Computed values

hydroxylated monoclinic HfO2(001), with 7.6 bridging OH per nm², then modified (added HF: 0.9 per nm²), recoil ejection of F from the surface, kick along the outward normal to the F atom, which has 1 F-Hf bond to the surface and lies 0.08 Å below the highest atom, 1.06 nm² cell at 0 K by r2SCAN molecular dynamics (remark: not checked against measurements; the fragment may still share charge with the slab where its flight was stopped) → estimated final outward KE of ejected F following a recoil of 8.409 eV 0.13 eV